Sc4CuGa3 (R-3m); r²SCAN; ⟨V_Bader⟩(Sc): 12.0 Å3; ⟨V_Bader⟩(Cu): 21.7 Å3; ⟨V_Bader⟩(Ga): 25.5 Å3
CsInSiO₄ (Imm2); r2SCAN + SOC; valence-band spin-splitting energy: 0.00 meV; conduction band spin-splitting energy: 0.00 meV